Zr impurity at the coincidence interface of (110)-oriented Mo and (0001)-oriented Ru, 1 solute per 1.05 nm², 15:16 surface unit cell match, twist angle 24.7°, Ru strain 3% and 0.9% by PBEsol (remark: the same calculation in r2SCAN missed its lab check; an idealized interface, with no sites tried inside the Ru) → change in Griffith work of interfacial separation per solute atom (Rice-Wang, negative if embrittling), solute on the ruthenium fracture surface -0.35 eV
Al_Ta substitutional defect at the (11-21) twin boundary in WC-type TaN, one solute per 0.66 nm² of boundary area by PBEsol (remark: not checked against measurements) → Rice-Wang ΔW_sep per solute, most favorable free-surface site on either side of the fracture (< 0 embrittling) -2.19 eV
Pd at the Σ11 (113)[1-10] symmetric tilt grain boundary of fcc Ir, one solute per 0.86 nm² of boundary area by PBEsol (remark: only its sign in r2SCAN was checked against measurements) → Rice-Wang ΔW_sep per solute, most favorable free-surface site on either side of the fracture (< 0 embrittling) -0.70 eV
As at the Σ19 (116)[1-10] STGB in bcc Mo, one solute per 0.61 nm² of boundary area by RPBE (remark: only its sign in r2SCAN was checked against measurements) → free-surface minus interface segregation energy per solute atom (Rice-Wang, negative = embrittling), with the solute at its as-cleaved surface site -1.28 eV
P incorporated on an interfacial Sc lattice site in a commensurate Al3Sc(111)/Ti(0001) heterostructure, 1 solute per 0.87 nm², 1:4 surface unit cell match, twist angle 0°, Ti strain -1.6% and -1.6% by PBEsol (remark: the same calculation in r2SCAN missed its lab check; an idealized interface, with no sites tried inside the Ti; the conductor would break within itself first) → change in Griffith work of interfacial separation per solute atom (Rice-Wang, negative if embrittling), solute on the titanium fracture surface -0.13 eV
Ag at the coincidence-site interface formed by Ru(0001) and WC-structure TaN(0001) with N termination, 1 solute per 1.01 nm², 16:13 surface unit cell match, twist angle 13.9°, TaN strain 2.2% and 2.2% by r²SCAN (remark: this method missed its lab check; an idealized interface, with no sites tried inside the TaN; the fracture surfaces are metastable) → change in ideal work of separation per segregant atom, Rice-Wang thermodynamic model, segregant on the TaN fracture surface (negative if embrittling) -0.33 eV, shift in the work of separation per unit interface area due to segregation, for cleavage leaving the solute on TaN -0.05 J/m^2
Si-terminated CoSi2(111)/N-terminated TaN(0001) (WC type) coincidence interface with Ru on the Co site, 1 solute per 0.86 nm², 7:12 surface unit cell match, twist angle 10.9°, TaN strain -2.2% and -2.2% by r²SCAN (remark: this method missed its lab check; an idealized interface, with no sites tried inside the TaN; a lower structure may exist; the clean interface may be only metastable; the conductor would break within itself first; the fracture surfaces are metastable) → change in ideal work of separation per segregant atom, Rice-Wang thermodynamic model, segregant on the TaN fracture surface (negative if embrittling) 2.77 eV, shift in the work of separation per unit interface area due to segregation, for cleavage leaving the solute on TaN 0.52 J/m^2
Mn-for-Al substitution at the Al3Sc(111)‖3C-SiC(111) (Si-terminated) coincidence interface, 1 solute per 1.16 nm², 4:13 surface unit cell match, twist angle 13.9°, SiC strain 4.1% and 4.1% by RPBE (remark: the same calculation in r2SCAN missed its lab check; an idealized interface, with no sites tried inside the SiC; the conductor would break within itself first; includes a transfer of charge that parted faces wouldn't have) → change in ideal work of separation per segregant atom, Rice-Wang thermodynamic model, segregant on the SiC fracture surface (negative if embrittling) 0.86 eV
Si-site Ru at the symmetric tilt grain boundary with (114) boundary plane and [1-10] tilt axis in C11b MoSi2, one solute per 0.81 nm² of boundary area by PBEsol (remark: not checked against measurements; the fracture surfaces are metastable) → free-surface minus interface segregation energy per solute atom (Rice-Wang, negative = embrittling), with the solute at its as-cleaved surface site 1.96 eV
P substituting for Si at the coincidence interface of C54 TiSi2(001) with Ti-terminated TiN(111), one solute atom per 1.38 nm², matched at 7:19 surface cells, rotated by 4.2°, TiN strained by -3.1% and -3.6%, with a the shortest axis and c the longest by r²SCAN (remark: this method missed its lab check; an idealized interface, with no sites tried inside the TiN; may not be fully relaxed; the host has moments that may be an artifact; the interface was relaxed in a higher electronic state; the conductor would break within itself first) → change in ideal work of separation per segregant atom, Rice-Wang thermodynamic model, segregant on the TiN fracture surface (negative if embrittling) -0.52 eV, shift in the work of separation per unit interface area due to segregation, for cleavage leaving the solute on TiN -0.06 J/m^2
Sn substituting for Al at the Σ5 (310)[001] symmetric tilt grain boundary in IrAl with the CsCl structure, one solute per 0.85 nm² of boundary area by r²SCAN (remark: not checked against measurements) → Rice-Wang ΔW_sep per solute, most favorable free-surface site on either side of the fracture (< 0 embrittling) -1.23 eV, change in work of separation per area, solute in the most favourable surface site on either side of the fracture -0.23 J/m^2, solute segregation energy to the free surface of IrAl, substitutional bulk reference, most favourable site on either fracture surface (negative favours segregation) -3.26 eV
WSi2 (C11b) (211) twin boundary with Ta on Si sites, one solute per 0.85 nm² of boundary area by PBEsol (remark: not checked against measurements) → Rice-Wang ΔW_sep per solute, most favorable free-surface site on either side of the fracture (< 0 embrittling) 0.62 eV
Mn substituting for Ni at the coincidence interface of Si-terminated NiSi2(111) with O-terminated α-quartz SiO2(0001), 1 solute per 0.88 nm², 7:4 surface unit cell match, twist angle 19.1°, SiO2 strain 2.4% and 2.4% by r²SCAN (remark: this method missed its lab check; an idealized interface, with no sites tried inside the SiO2; the partner has distorted; the conductor would break within itself first; the bare oxygen-rich face may have a lower form) → change in ideal work of separation per segregant atom, Rice-Wang thermodynamic model, segregant on the NiSi2 fracture surface (negative if embrittling) -0.69 eV, shift in the work of separation per unit interface area due to segregation, for cleavage leaving the solute on NiSi2 -0.13 J/m^2
Co-doped Rh(111)/bcc Ta(110) coincidence interface, 1 solute per 0.75 nm², 6:5 surface unit cell match, twist angle 19.5°, Ta strain -0.4% and -2.4% by RPBE (remark: the same calculation in r2SCAN missed its lab check; an idealized interface, with no sites tried inside the Ta; the conductor would break within itself first) → change in Griffith work of interfacial separation per solute atom (Rice-Wang, negative if embrittling), solute on the rhodium fracture surface -0.13 eV
Al3Sc(111)/WC-type TaN(0001) CSL heterointerface (N-terminated TaN) with interstitial C, 1 solute per 0.87 nm², 1:4 surface unit cell match, twist angle 0°, TaN strain -1.6% and -1.6% by PBEsol (remark: the same calculation in r2SCAN missed its lab check; an idealized interface, with no sites tried inside the TaN; the conductor would break within itself first; the fracture surfaces are metastable) → change in ideal work of separation per segregant atom, Rice-Wang thermodynamic model, segregant on the TaN fracture surface (negative if embrittling) -0.27 eV
Re at the Cu(111)/3C-SiC(111) coincidence interface with Si-terminated SiC, 1 solute per 0.72 nm², 13:9 surface unit cell match, twist angle 13.9°, SiC strain -1.4% and -1.4% by r²SCAN (remark: this method missed its lab check; an idealized interface, with no sites tried inside the SiC; the conductor would break within itself first) → change in Griffith work of interfacial separation per solute atom (Rice-Wang, negative if embrittling), solute on the copper fracture surface 1.15 eV, solute-induced change in work of separation, with the solute on the Cu side after fracture 0.26 J/m^2
W incorporated on an interfacial Al lattice site in a commensurate NiAl(110)/Ru(0001) heterostructure, 1 solute per 0.93 nm², 8:15 surface unit cell match, twist angle 30°, Ru strain -0.2% and -2.2% by r²SCAN (remark: this method missed its lab check; an idealized interface, with no sites tried inside the Ru; the conductor would break within itself first) → change in ideal work of separation per segregant atom, Rice-Wang thermodynamic model, segregant on the NiAl fracture surface (negative if embrittling) 0.37 eV, shift in the work of separation per unit interface area due to segregation, for cleavage leaving the solute on NiAl 0.06 J/m^2
Cu_Al substitution at the CSL Σ7 (321)[-111] symmetric tilt boundary in RuAl (CsCl structure), one solute per 1.00 nm² of boundary area by r²SCAN (remark: not checked against measurements; the host has moments that may be an artifact) → Rice-Wang ΔW_sep per solute, most favorable free-surface site on either side of the fracture (< 0 embrittling) -0.23 eV, change in work of separation per area, solute in the most favourable surface site on either side of the fracture -0.04 J/m^2, solute segregation energy to the free surface of RuAl, substitutional bulk reference, most favourable site on either fracture surface (negative favours segregation) -0.65 eV
substitutional Cu on Si sites at the WSi2(110)/TiN(111) interface (tetragonal WSi2, Ti-terminated TiN), 1 solute per 0.71 nm², 4:9 surface unit cell match, twist angle 0.2°, TiN strain 1.2% and 0.4% by RPBE (remark: the same calculation in r2SCAN missed its lab check; an idealized interface, with no sites tried inside the TiN; the conductor would break within itself first) → change in ideal work of separation per segregant atom, Rice-Wang thermodynamic model, segregant on the WSi2 fracture surface (negative if embrittling) -0.45 eV
Ag at the Rh/TaN coincidence phase boundary, (111) plane of Rh against the Ta-terminated (0001) plane of WC-type TaN, 1 solute per 1.00 nm², 16:13 surface unit cell match, twist angle 13.9°, TaN strain 1.5% and 1.5% by RPBE (remark: the same calculation in r2SCAN missed its lab check; an idealized interface, with no sites tried inside the TaN; the conductor would break within itself first) → change in Griffith work of interfacial separation per solute atom (Rice-Wang, negative if embrittling), solute on the rhodium fracture surface -0.76 eV
As substituting for Si at the metastable form of the coincidence interface of tetragonal MoSi2(110) with O-terminated α-quartz SiO2(0001), 1 solute per 1.59 nm², 9:7 surface unit cell match, twist angle 19°, SiO2 strain 4.4% and 4% by RPBE (remark: the same calculation in r2SCAN missed its lab check; an idealized interface, with no sites tried inside the SiO2; the partner has distorted; the clean interface may be only metastable; the conductor would break within itself first; the fracture surfaces are metastable; the bare oxygen-rich face may have a lower form) → change in ideal work of separation per segregant atom, Rice-Wang thermodynamic model, segregant on the MoSi2 fracture surface (negative if embrittling) -1.32 eV
Sb substituting for Si at the coincidence interface of tetragonal MoSi2(110) with Ti(0001), one solute atom per 0.71 nm², matched at 4:9 surface cells, rotated by 0.1°, Ti strained by 2.8% and 2.5% by PBEsol (remark: the same calculation in r2SCAN missed its lab check; an idealized interface, with no sites tried inside the Ti; a lower structure may exist; a lower, rearranged form isn't counted; the conductor would break within itself first) → change in ideal work of separation per segregant atom, Rice-Wang thermodynamic model, segregant on the MoSi2 fracture surface (negative if embrittling) -1.26 eV
Mo substituting for Al at the Σ5 (310)[001] symmetric tilt grain boundary in θ-CuAl2, one solute atom per 0.91 nm² by PBEsol (remark: not checked against measurements) → free-surface minus interface segregation energy per solute atom (Rice-Wang, negative = embrittling), with the solute at its as-cleaved surface site 0.90 eV
Ga at the coincidence interface of Mo(110) with β-Si3N4(0001), one solute atom per 1.05 nm², matched at 15:2 surface cells, rotated by 19.5°, Si3N4 strained by 3.6% and 1.5% by r²SCAN (remark: this method missed its lab check; an idealized interface, with no sites tried inside the Si3N4; the fracture surfaces are metastable; may not be fully relaxed; the parted face has a broken bond, near which the guest sits; includes a transfer of charge that parted faces wouldn't have) → change in ideal work of separation per segregant atom, Rice-Wang thermodynamic model, segregant on the Si3N4 fracture surface (negative if embrittling) -1.40 eV, shift in the work of separation per unit interface area due to segregation, for cleavage leaving the solute on Si3N4 -0.21 J/m^2
interfacial Ge in the Cu(111)/two-layer graphene coincidence supercell, one solute per 0.66 nm² of interface, 12:13 surface-cell match, rotation angle 16.1°, graphene under -1.5% and -1.5% in-plane strain by RPBE+D4 (remark: the same calculation in r2SCAN missed its lab check; an idealized interface, with no sites tried inside the graphene; its dispersion energy is unsure; its electronic state is unsure) → Rice-Wang strengthening energy per solute atom (negative if embrittling) with the solute on the graphene fracture surface 4.01 eV
Al at the coincidence-site interface joining Ir(111) to TiN(001), 1 solute per 1.02 nm², 16:11 surface unit cell match, twist angle 4.3°, TiN strain 3.6% and 0.3% by r²SCAN (remark: this method missed its lab check; an idealized interface, with no sites tried inside the TiN) → change in ideal work of separation per segregant atom, Rice-Wang thermodynamic model, segregant on the TiN fracture surface (negative if embrittling) 2.77 eV, shift in the work of separation per unit interface area due to segregation, for cleavage leaving the solute on TiN 0.43 J/m^2
B-doped Au Σ5 (210)[001] symmetric tilt grain boundary (fcc), one solute per 0.76 nm² of boundary area by r²SCAN (remark: only its sign was checked against measurements) → Rice-Wang ΔW_sep per solute, most favorable free-surface site on either side of the fracture (< 0 embrittling) -0.20 eV, change in work of separation per area, solute in the most favourable surface site on either side of the fracture -0.04 J/m^2
W segregant at the coincidence interface between Rh(111) and β-Si3N4(0001), 1 solute per 1.56 nm², 25:3 surface unit cell match, twist angle 30°, Si3N4 strain 2% and 2% by RPBE (remark: the same calculation in r2SCAN missed its lab check; an idealized interface, with no sites tried inside the Si3N4; the fracture surfaces are metastable; includes a transfer of charge that parted faces wouldn't have) → change in ideal work of separation per segregant atom, Rice-Wang thermodynamic model, segregant on the Si3N4 fracture surface (negative if embrittling) 3.23 eV
Al at the Ir/TaN coincidence phase boundary, (111) plane of Ir against the N-terminated (0001) plane of WC-type TaN, 1 solute per 1.02 nm², 16:13 surface unit cell match, twist angle 13.9°, TaN strain 2.7% and 2.7% by r²SCAN (remark: this method missed its lab check; an idealized interface, with no sites tried inside the TaN; the fracture surfaces are metastable) → change in ideal work of separation per segregant atom, Rice-Wang thermodynamic model, segregant on the TaN fracture surface (negative if embrittling) 0.65 eV, shift in the work of separation per unit interface area due to segregation, for cleavage leaving the solute on TaN 0.10 J/m^2
Ge at the (10-12)[1-210] symmetric tilt grain boundary in hcp Ru, one solute atom per 0.69 nm² by RPBE (remark: only its sign in r2SCAN was checked against measurements) → free-surface minus interface segregation energy per solute atom (Rice-Wang, negative = embrittling), with the solute at its as-cleaved surface site -0.55 eV
nickel at the coherent heterophase boundary joining the (111) plane of rhodium to the (0001) plane of ruthenium, 1 solute per 0.75 nm², 1:1 surface unit cell match, twist angle 0°, Ru strain -0.6% and -0.6% by r²SCAN (remark: this method missed its lab check; an idealized interface, with no sites tried inside the Ru; the host has moments that may be an artifact; the conductor would break within itself first) → change in Griffith work of interfacial separation per solute atom (Rice-Wang, negative if embrittling), solute on the ruthenium fracture surface 0.55 eV, solute-induced change in work of separation, with the solute on the Ru side after fracture 0.12 J/m^2
Ru substituting for Sc at the coincidence interface of Al3Sc(111) with N-terminated wurtzite AlN(000-1), one solute atom per 1.16 nm², matched at 4:13 surface cells, rotated by 13.9°, AlN strained by 3.2% and 3.2% by r²SCAN (remark: this method missed its lab check; an idealized interface, with no sites tried inside the AlN; the fracture surfaces are metastable; the conductor would break within itself first) → change in ideal work of separation per segregant atom, Rice-Wang thermodynamic model, segregant on the Al3Sc fracture surface (negative if embrittling) -0.36 eV, shift in the work of separation per unit interface area due to segregation, for cleavage leaving the solute on Al3Sc -0.05 J/m^2